Q: What does transition-state theory on HSE06-D3(BJ)//r2SCAN+rVV10 give for SiH3Cl adsorbed on amorphous Si3N4 with 4.3 NH2 and 4.3 NH per nm² (1.16 nm² cell, gas at 10 Pa) (remark: not checked against measurements; one patch of a glass that a learned potential made; the slab has a lower form)?
A: The log10(θ) at adsorption-desorption equilibrium for the intact molecule, 250 °C, reactions ignored is -3.9.

Q: What does HSE06 + Boltzmann transport with a constant mean free path give for HfRuSi (P-62m) (r2SCAN structure) (remark: not checked against measurements)?
A: The Δρ$_{⊥}$/ρ$_{0}$ (orbital, averaged over three axes, Bλ = 100 T·nm) is 1.7 %, the Δρ$_{⊥}$/ρ$_{0}$ (orbital, averaged over three axes, Bλ = 1000 T·nm) is 57 %, the ordinary (orbital) longitudinal magnetoresistance averaged over three axes at a field–mean-free-path product of 100 T nm is 0.69 % and the ordinary (orbital) longitudinal magnetoresistance averaged over three axes at a field–mean-free-path product of 1000 T nm is 13 %.

Q: What does harmonic transition-state theory on RPBE//rev-vdW-DF2 give for Ta(NH$_{3}$)F$_{5}$* → TaF$_{5}$* + NH$_{3}$* on TaN(10$\bar{1}$1) (ε phase, N-term.) (remark: the barrier may be far too high, as the path may not begin at the reactant's lowest pose)?
A: The log10 of the rate constant of the forward reaction in s⁻¹ at 200 °C is 2.3, the log10 of the rate constant of the forward reaction in s⁻¹ at 300 °C is 4.4, the log10 of the rate constant of the forward reaction in s⁻¹ at 400 °C is 5.8 and the log10 of the reverse rate constant in s⁻¹ at 300 °C, per site at unit coverages is -0.9.

Q: What does r2SCAN+rVV10 give for tetrakis(dimethylamido)molybdenum adsorbed on a full inhibitor layer of acetylacetone (enol) (bound by Hacac → C5H7O2* + ½ H2; 3.3 per nm²) on bare Mo(110) slab (surface cell area 1.54 nm²)?
A: The shortest H(molecule)–H(inhibitor) distance is 2.19 angstrom, the vertical distance of the precursor's Mo above the undisturbed layer's highest heavy atom is 3.5 angstrom and the Bader net charge of the adsorbate is 0.15 e.

Task: estimate the transition-state theory with Eckart tunneling on PBE0-D3(BJ)//ωB97X-D3(BJ) result for the gas-phase ligand exchange MoH2Cp2 + Al(CH3)3 → MoH(CH3)Cp2 + AlH(CH3)2 (remark: not checked against measurements).
Answer: log₁₀ of the second-order rate constant (cm³ molecule⁻¹ s⁻¹) in the infinite-pressure limit at 100 °C -35.3, log₁₀ of the second-order rate constant (cm³ molecule⁻¹ s⁻¹) in the infinite-pressure limit at 200 °C -31.1, log₁₀ of the second-order rate constant (cm³ molecule⁻¹ s⁻¹) in the infinite-pressure limit at 300 °C -28.4 and log₁₀ of the second-order rate constant (cm³ molecule⁻¹ s⁻¹) in the infinite-pressure limit at 400 °C -26.4

Task: estimate the HSE06 on r2SCAN geometries result for InP (F-43m) with Se on 3.12% of the P sites (6.1×10²⁰ cm⁻³) (periodic array of neutral dopants, at the undoped r2SCAN+rVV10 lattice, no spin-orbit coupling) (remark: this method missed its lab check).
Answer: calculated change in E$_{g}$ on adding as many electrons to the undoped host in jellium -0.034 eV

Task: estimate the RPBE//rev-vdW-DF2 result for the reaction Al(CH3CH(CH2)CH3)F2* → AlF2* + CH3CH(CH2)CH3* on Al/Ni-terminated NiAl(110).
Answer: E$_{a}$ from the adsorbed reactant 0.95 eV and E$_{TS}$ relative to the gas-phase reactant 0.07 eV

Q: What does r2SCAN-D4//ωB97X-D3(BJ) give for the gas-phase dissociative ionization e⁻ + ZnMe(NMe2) → Zn(NMe2)⁺ + CH3 + 2 e⁻ (remark: not checked against measurements)?
A: The reaction threshold energy from thermochemistry at 0 K is 10.17 eV.